First-principles data

crystal & symmetry & method & calculated electronic band gap [eV] \\
\hline
Sn2SbI & P-6m2 & HSE06 hybrid DFT & 0.0 \\